PbN2Br2 (space group C2/m) by r²SCAN+rVV10 => calculated least direct gap 3.50 eV, calculated band gap with spin-orbit coupling 2.61 eV
CoMgCsH6 (space group P312) by HSE06 hybrid DFT => calculated least direct gap 4.23 eV, calculated band gap with spin-orbit coupling 4.12 eV